Computed values

compound & symmetry & functional & remark & ΔE$_{f}$ [eV/atom] \\
\hline
Ti$_{12}$SnPb$_{3}$ & Imm2, no. 44 & r2SCAN+rVV10 & - & -0.20 \\
ScRuNiSi$_{2}$ & I$\bar{4}$m2, no. 119 & SevenNet-0 (machine-learned potential) & - & -0.85 \\
Zr$_{6}$IrTeSe & P$\bar{6}$2c, no. 190 & PET-OMat-S (machine-learned potential) & - & -0.71 \\
CaAuIn$_{2}$ & Cmcm, no. 63 & vdW-DF-cx & doubtful: it includes the strain energy of another functional's geometry & -0.56 \\